Calculated properties

| Formula | System | Method | d(Al–N) for the bond formed by the reaction [angstrom] | Mayer bond order of the new Al–N bond made by the reaction |
|---|---|---|---|---|
| an intermediate of the gas-phase ligand exchange Ta((CH3)3CN)(N(CH3)2)3 + Al(CH3)2Cl → Ta((CH3)3CN)(N(CH3)2)2Cl + Al(N(CH3)2)(CH3)2 | singlet, with both the old and the new bonds | ωB97X-D3(BJ) | 1.94 | 0.62 |